{"compound": "amorphous Ga-Zn oxide (Ga:Zn = 1:5)", "system": "Zn atom (bonded to 4 O; 3.75 Å from the defect) at interstitial H (charge +1; as a hydroxyl; nearest metals Zn at 2.3 Å, Zn at 2.3 Å, Zn at 2.4 Å, Zn at 2.6 Å and Zn at 2.9 Å)", "method": "HSE06 on r²SCAN geometries", "remark": "such values missed their lab check; a learned potential made the glass", "zinc-67 quadrupolar coupling C_Q [MHz]": -27.0}
{"compound": "indium zinc oxide (amorphous, 2 In per 1 Zn)", "system": "Zn atom (bonded to 4 O; 2.93 Å from the defect) at interstitial H (charge -1; as H on metal; nearest metals Zn at 1.6 Å, Zn at 1.8 Å, Zn at 2.9 Å, In at 2.9 Å and In at 3.1 Å)", "method": "LAK on r²SCAN geometries", "remark": "such values missed their lab check; a learned potential made the glass; usually not the lowest form at this charge", "zinc-67 quadrupolar coupling C_Q [MHz]": -10.4}
{"compound": "gallium zinc oxide (amorphous, 1 Ga per 1 Zn)", "system": "Zn atom (bonded to 5 O; 3.83 Å from the defect) at an O vacancy holding one H (charge +1; as H on metal; the missing O was bonded to 2 Ga and 1 Zn; nearest metals Ga at 1.8 Å, Zn at 2.1 Å, Ga at 2.8 Å, Zn at 2.9 Å and Ga at 3.2 Å)", "method": "r²SCAN", "remark": "such values missed their lab check; a learned potential made the glass; the sign means little, as η is near 1", "zinc-67 quadrupolar coupling C_Q [MHz]": -19.4, "EFG asymmetry parameter η": 0.91}
{"compound": "amorphous In-Zn oxide (In:Zn = 1:3)", "system": "Zn atom (bonded to 4 O; 3.37 Å from the defect) at two interstitial H from a split H2 (charge 0; as one H on metal and a hydroxyl; the metals nearest to either H are Zn at 1.6 Å, Zn at 1.7 Å, Zn at 2.5 Å, Zn at 2.5 Å and In at 2.7 Å)", "method": "LAK on r²SCAN geometries", "remark": "such values missed their lab check; a learned potential made the glass; includes a lasting rearrangement of the glass", "zinc-67 quadrupolar coupling C_Q [MHz]": 18.3}
{"compound": "gallium zinc oxide (amorphous, 1 Ga per 2 Zn)", "system": "Zn atom (bonded to 4 O at 1.90 to 2.02 Å), sample 6, generated by quenching, no defect introduced", "method": "r²SCAN with semicore states", "remark": "such values missed their lab check; a learned potential made the glass", "zinc-67 quadrupolar coupling C_Q [MHz]": 31.2}
{"compound": "indium zinc oxide (amorphous, 1 In per 2 Zn)", "system": "Zn atom (bonded to 4 O; 3.22 Å from the defect) at interstitial H (charge -1; as H on metal; nearest metals Zn at 1.7 Å, In at 2.0 Å, Zn at 2.7 Å, In at 2.8 Å and Zn at 2.9 Å)", "method": "HSE06 on r²SCAN geometries", "remark": "such values missed their lab check; a learned potential made the glass; usually not the lowest form at this charge; includes a lasting rearrangement of the glass", "zinc-67 quadrupolar coupling C_Q [MHz]": 20.8}
{"compound": "amorphous In-Ga-Zn-O (In:Ga:Zn = 1:3:2)", "system": "Zn atom (neighbours O at 2.03 and 2.11 Å; H at 1.58 Å; nearest metal Zn at 2.48 Å; 1.58 Å from the defect) at an O vacancy with one H 2.6 Å away (charge -1; as H on metal; the missing O was bonded to 1 Ga and 3 Zn; the metals nearest to the vacant site are Ga at 1.5 Å, Zn at 1.7 Å, Zn at 1.8 Å, Zn at 3.0 Å and Ga at 3.3 Å)", "method": "LAK on r²SCAN geometries", "remark": "such values missed their lab check; a learned potential made the glass; metals trap two of the electrons, and in HSE06 such forms are almost never as stable as charge +1", "zinc-67 quadrupolar coupling C_Q [MHz]": -25.0, "EFG asymmetry parameter η": 0.58}
{"compound": "amorphous In-Ga-Zn-O (In:Ga:Zn = 4:1:1)", "system": "Zn atom (bonded to 4 O; 3.85 Å from the defect) at an O vacancy holding one H (charge +1; as H on metal; the missing O was bonded to 3 In and 1 Zn; nearest metals In at 2.2 Å, In at 2.3 Å, Zn at 2.5 Å, In at 2.6 Å and Ga at 3.3 Å)", "method": "HSE06 on r²SCAN geometries", "remark": "such values missed their lab check; a learned potential made the glass", "zinc-67 quadrupolar coupling C_Q [MHz]": -32.0}
{"compound": "amorphous In-Ga-Zn oxide (In:Ga:Zn = 1:2:1)", "system": "Zn atom (bonded to 5 O; 2.81 Å from the defect) at interstitial H (charge -1; as a hydroxyl; nearest metals Ga at 2.3 Å, Ga at 2.3 Å, Zn at 2.8 Å, Zn at 3.0 Å and In at 3.0 Å)", "method": "LAK on r²SCAN geometries", "remark": "such values missed their lab check; a learned potential made the glass; metals trap two of the electrons, and in HSE06 such forms are almost never as stable as charge +1; includes a lasting rearrangement of the glass", "zinc-67 quadrupolar coupling C_Q [MHz]": 23.9}
{"compound": "amorphous In-Ga-Zn oxide (In:Ga:Zn = 5:1:6)", "system": "Zn atom (neighbours O at 1.99, 2.01 and 2.12 Å; H at 1.87 Å; nearest metal Zn at 2.64 Å; 1.87 Å from the defect) at an O vacancy with one H 2.1 Å away (charge -1; as H on metal; the missing O was bonded to 2 In and 2 Zn; the metals nearest to the vacant site are In at 1.4 Å, Zn at 2.2 Å, Zn at 2.6 Å, Zn at 2.7 Å and In at 2.7 Å)", "method": "HSE06 on r²SCAN geometries", "remark": "such values missed their lab check; a learned potential made the glass; the structure isn't a minimum in HSE06; it may ionize in a larger cell; metals trap two of the electrons, and in HSE06 such forms are almost never as stable as charge +1", "zinc-67 quadrupolar coupling C_Q [MHz]": -18.6, "EFG asymmetry parameter η": 0.39}
{"compound": "amorphous In-Ga-Zn-O (In:Ga:Zn = 1:3:6)", "system": "Zn atom (bonded to 4 O at 1.95 to 2.16 Å), sample 5, generated by quenching, no defect introduced", "method": "r²SCAN with semicore states", "remark": "such values missed their lab check; a learned potential made the glass", "zinc-67 quadrupolar coupling C_Q [MHz]": 23.1}
{"compound": "amorphous In-Ga-Zn-O (In:Ga:Zn = 1:4:1)", "system": "Zn atom (bonded to 4 O; 3.17 Å from the defect) at an O vacancy holding two H (charge 0; as two H on metals; the missing O was bonded to 1 In, 1 Ga and 1 Zn; nearest metals Zn at 2.1 Å, Ga at 2.2 Å, In at 2.6 Å, Ga at 2.8 Å and Zn at 3.1 Å)", "method": "LAK on r²SCAN geometries", "remark": "such values missed their lab check; a learned potential made the glass", "zinc-67 quadrupolar coupling C_Q [MHz]": 31.5}
{"compound": "amorphous In-Ga-Zn-O (In:Ga:Zn = 3:1:1)", "system": "Zn atom (bonded to 4 O at 1.89 to 2.10 Å), sample 5, generated by quenching, no defect introduced", "method": "r²SCAN with semicore states", "remark": "such values missed their lab check; a learned potential made the glass; the sign means little, as η is near 1", "zinc-67 quadrupolar coupling C_Q [MHz]": 32.5}
{"compound": "amorphous In-Ga-Zn-O (In:Ga:Zn = 1:1:2)", "system": "Zn atom (bonded to 5 O and 1 H; to 4 O without the defect; 1.91 Å from the defect) at interstitial H (charge -1; as H on metal; nearest metals Zn at 1.6 Å, Zn at 1.9 Å, Ga at 2.5 Å, Zn at 2.6 Å and Ga at 3.0 Å)", "method": "r²SCAN", "remark": "such values missed their lab check; a learned potential made the glass; usually not the lowest form at this charge; the sign means little, as η is near 1", "zinc-67 quadrupolar coupling C_Q [MHz]": 10.2, "EFG asymmetry parameter η": 0.91}
{"compound": "indium zinc oxide (amorphous, 1 In per 5 Zn)", "system": "Zn atom (bonded to 4 O at 1.99 to 2.09 Å) (the lower in coupling of 2 such), sample 6, generated by quenching, no defect introduced", "method": "r²SCAN with semicore states", "remark": "such values missed their lab check; a learned potential made the glass", "zinc-67 quadrupolar coupling C_Q [MHz]": -21.1}
{"compound": "amorphous In-Zn oxide (In:Zn = 1:1)", "system": "Zn atom (bonded to 5 O; to 4 O without the defect; 2.99 Å from the defect) at an O vacancy (charge +2; the missing O was bonded to 3 In and 1 Zn; nearest metals Zn at 1.8 Å, In at 2.5 Å, In at 2.7 Å, In at 2.7 Å and Zn at 3.0 Å)", "method": "HSE06 on r²SCAN geometries", "remark": "such values missed their lab check; a learned potential made the glass; includes a lasting rearrangement of the glass", "zinc-67 quadrupolar coupling C_Q [MHz]": 18.4}
{"compound": "gallium zinc oxide (amorphous, 2 Ga per 1 Zn)", "system": "Zn atom (bonded to 3 O; to 4 O without the defect; 1.66 Å from the defect) at an O vacancy (charge 0; the missing O was bonded to 2 Ga and 1 Zn; nearest metals Ga at 1.4 Å, Zn at 1.7 Å, Ga at 1.8 Å, Zn at 3.3 Å and Ga at 3.5 Å)", "method": "HSE06 on r²SCAN geometries", "remark": "such values missed their lab check; a learned potential made the glass", "zinc-67 quadrupolar coupling C_Q [MHz]": 14.7}
{"compound": "amorphous In-Ga-Zn-O (In:Ga:Zn = 1:1:4)", "system": "Zn atom (bonded to 4 O; to 5 O without the defect; 2.79 Å from the defect) at an O vacancy (charge 0; the missing O was bonded to 2 Ga and 2 Zn; nearest metals Ga at 1.5 Å, Ga at 1.6 Å, Zn at 2.5 Å, Zn at 2.8 Å and Zn at 3.3 Å)", "method": "HSE06 on r²SCAN geometries", "remark": "such values missed their lab check; a learned potential made the glass; includes a lasting rearrangement of the glass", "zinc-67 quadrupolar coupling C_Q [MHz]": 22.4}
{"compound": "a-InGaZnO4 model prepared by cooling at 270 K/ps", "system": "Zn atom (bonded to 6 O; 3.66 Å from the defect) at two interstitial H from a split H2 (charge 0; as one H on metal and a hydroxyl; the metals nearest to either H are Zn at 1.7 Å, In at 2.1 Å, Zn at 2.5 Å, Zn at 2.5 Å and In at 2.7 Å)", "method": "LAK on r²SCAN geometries", "remark": "such values missed their lab check; a learned potential made the glass", "zinc-67 quadrupolar coupling C_Q [MHz]": 12.1}
{"compound": "amorphous In-Ga-Zn-O (In:Ga:Zn = 2:1:3)", "system": "Zn atom (bonded to 4 O at 2.03 to 2.14 Å), sample 4, generated by quenching, no defect introduced", "method": "LAK on r²SCAN geometries", "remark": "such values missed their lab check; a learned potential made the glass", "zinc-67 quadrupolar coupling C_Q [MHz]": 23.1}